Within r2SCAN, Ba1 Ca3 Cl1 Sb1 Te2 (Immm) is found to have a cell volume per atom of 35 Å3/atom.
Al3 Nb2 V1 (C2/m) was studied in LDA (remark: doubtful: it includes the strain energy of another functional's geometry), where its mixing enthalpy with respect to Cmmm VAl and Cmmm NbAl equals 8.586 meV/atom.